Compound, Symmetry, Theory, Remark, Calculated bandgap energy [eV]
Ta4ReAs4, I4/m, r2SCAN meta-GGA, -, 0.00
V2Ru3Be, "P-3m1, trigonal", r2SCAN meta-GGA, -, 0.00
Bi2Si3O9, "P63/m, hexagonal", r2SCAN0, -, 6.42
Ag16Hg7Sn8VSe32, P1, HSE06 hybrid DFT, -, 0.33
Na2CdTe2, Ibam, G0W0 with spin-orbit coupling, -, 2.60
KBaPSe4, Pnma, HSE06 hybrid DFT, -, 2.05
TmNi4Ge, Cmmm, r2SCAN meta-GGA, 4f levels left out, 0.00
cubic lead(II) titanate, -, HSE06 hybrid DFT, -, 2.72
Ca16SnGe15O48, "P-1, triclinic", r2SCANh, -, 3.84
Y6WO12, "R-3, rhombohedral", HSEsol, -, 4.64
Ba7VW8O32, "P1, triclinic", r2SCAN meta-GGA, -, 1.64
WTe7S16, "R-3m, rhombohedral", HSE06+D3, -, 0.00